* CdBi$_2$SnS$_6$, 2D sheet: r2SCAN (remark: doubtful) E$_{vac}$ − E$_{VBM}$ 6.59 eV
* GeBi$_2$Te$_4$, 2D sheet: PW91 (remark: doubtful) E$_{vac}$ − E$_{VBM}$ 4.66 eV
* GeSnI$_4$, 2D sheet, biaxially strained in plane by +1.5%: HSE06+D3(BJ) E$_{vac}$ − E$_{VBM}$ 6.41 eV
* WS2, sheet, +1% biaxial strain in its plane: PBEsol E$_{vac}$ − E$_{VBM}$ 5.78 eV
* CdCl$_2$, 2D sheet, in-plane uniaxial ε = +1%, ⊥ shortest lattice translation: PBEsol E$_{vac}$ − E$_{VBM}$ 7.89 eV
* SbInSe2Te, sheet, +0.5% biaxial strain in its plane: HSE06@PBE (remark: doubtful) E$_{vac}$ − E$_{VBM}$ 5.45 eV
* SbNbC$_2$, 2D sheet, in-plane uniaxial ε = +2.4%, ⊥ shortest lattice translation: PBEsol (remark: doubtful) E$_{vac}$ − E$_{VBM}$ 5.80 eV
* ScCl$_3$, 2D sheet: PW91 E$_{vac}$ − E$_{VBM}$ 8.03 eV
* ZrMoS$_4$, 2D sheet, biaxially strained in plane by +2.4%: PBE E$_{vac}$ − E$_{VBM}$ 6.22 eV
* BiSb$_3$S$_6$, 2D sheet, in-plane uniaxial ε = +2%, ⊥ shortest lattice translation, other dimensions kept constant: PBE0@PBE (remark: doubtful) E$_{vac}$ − E$_{VBM}$ 6.26 eV
* Ga$_6$TeSe$_2$S$_3$, 2D sheet, +1.6% uniaxial strain along the shortest lattice vector: HSE06@PBE (remark: doubtful) E$_{vac}$ − E$_{VBM}$ 6.49 eV
* WMoS$_4$, 2D sheet, -1% uniaxial strain along the shortest lattice vector: PBEsol E$_{vac}$ − E$_{VBM}$ 5.80 eV
* MoS2, sheet, +2% uniaxial strain along a shortest lattice vector: PBE E$_{vac}$ − E$_{VBM}$ 5.88 eV
* GaSbSeTe$_2$, 2D sheet: PBEsol (remark: doubtful) E$_{vac}$ − E$_{VBM}$ 4.63 eV
* InS, 2D sheet, biaxially strained in plane by +0.8%: revTPSS E$_{vac}$ − E$_{VBM}$ 6.46 eV
* PbSe, 2D sheet: HSE06 (remark: doubtful) E$_{vac}$ − E$_{VBM}$ 6.92 eV
* HfZrSe$_4$, 2D sheet, uniaxial Δa/a$_0$ = +3% at fixed transverse dimensions, with a the shortest lattice vector: PBE E$_{vac}$ − E$_{VBM}$ 5.64 eV
* WTe$_2$, 2D sheet: r2SCAN E$_{vac}$ − E$_{VBM}$ 4.86 eV
* GeSe, 2D sheet, in-plane uniaxial ε = -0.8%, ⊥ shortest lattice translation: PBE (remark: doubtful) E$_{vac}$ − E$_{VBM}$ 6.06 eV
* BiIn$_2$SbTe$_6$, 2D sheet, uniaxial Δa/a$_0$ = +2% at fixed transverse dimensions, with a the shortest lattice vector: PBEsol (remark: doubtful) E$_{vac}$ − E$_{VBM}$ 5.27 eV
* Bi$_2$AsSb$_3$Se$_4$Te$_5$, 2D sheet: HSE06@PBE (remark: doubtful) E$_{vac}$ − E$_{VBM}$ 5.08 eV
* Pt$_2$SSe$_3$, 2D sheet, biaxially strained in plane by +4.8%: r2SCAN (remark: doubtful) E$_{vac}$ − E$_{VBM}$ 6.16 eV
* SnS, 2D sheet: PBEsol E$_{vac}$ − E$_{VBM}$ 4.46 eV
* Ge4Te3S, sheet: MS2 E$_{vac}$ − E$_{VBM}$ 4.40 eV